Computed values

We ran DFT-r2SCAN on the (210) surface of Ru2Be2Ga in P4/mbm and found that its specific surface energy is 2.2 J/m2. When the (01-15) facet of CN<sub>3</sub>Y<sub>8</sub> in R-3m is calculated with DFT-r2SCAN, the specific surface energy is 1.1 J/m2. We ran DFT-r2SCAN on the (010) facet of AgAlMg<sub>2</sub>Se<sub>4</sub> in Pmn2<sub>1</sub> and found that its specific surface energy is 0.4 J/m2. When the (110) facet of Ge<sub>4</sub>Ta<sub>3</sub>Zr<sub>2</sub> in Pnma is calculated with DFT-r2SCAN, the specific surface energy is 2.0 J/m2. When the (331) facet of CdPt<sub>2</sub> in Fd-3m is calculated with r²SCAN+rVV10, the specific surface energy is 1.5 J/m2. We ran DFT-r2SCAN on the (10-10) facet of Co<sub>3</sub>Mg<sub>2</sub>Si in P6<sub>3</sub>/mmc and found that its specific surface energy is 1.8 J/m2. We ran r²SCAN+rVV10 on the (211) facet of Al<sub>2</sub>S<sub>4</sub>Zn in I-4 and found that its specific surface energy is 0.9 J/m2. We ran DFT-r2SCAN on the (10-10) facet of theta-NTa and found that its specific surface energy is 3.1 J/m2. We ran DFT-r2SCAN on the (103) facet of LaPdSb<sub>2</sub> in P4/nmm and found that its specific surface energy is 0.8 J/m2. We ran DFT-r2SCAN on the (111) facet of As<sub>3</sub>CoMn<sub>3</sub>Ru<sub>2</sub> in Amm2 and found that its specific surface energy is 1.2 J/m2. When the (100) facet of Al<sub>2</sub>La<sub>3</sub>Pd<sub>6</sub> in Im-3m is calculated with DFT-r2SCAN, the specific surface energy is 1.2 J/m2. We ran DFT-r2SCAN on the (0001) facet of InSrY in P6<sub>3</sub>/mmc and found that its specific surface energy is 0.7 J/m2.